Calculated properties

formula; system; theory; remark; result
gaseous disilane (Si2H6); "Si atom (bonded to 3 H and Si; one of 2 alike), molecule in vacuo"; CCSD(T) with a fixed core hole on r²SCAN+rVV10 geometries; -; ΔE_B(Si 2p3/2) relative to Si bound to 4 H in SiH4(g) -0.51 eV
amorphous Al2O3 surface at a coverage of 7.2 OH per nm²; Si atom (bonded to 4 O) of intact adsorbed Si(OEt)4, areal coverage of 0.45 per square nanometer; HSE06 ΔSCF on r²SCAN+rVV10 geometries; "not checked against measurements; one small patch, and a learned potential made the glass; the surface is metastable, as it has a lower form"; core-level Si 2p3/2 binding-energy shift (relative to Si bonded to 4 O in gaseous Si(OEt)4) 0.81 eV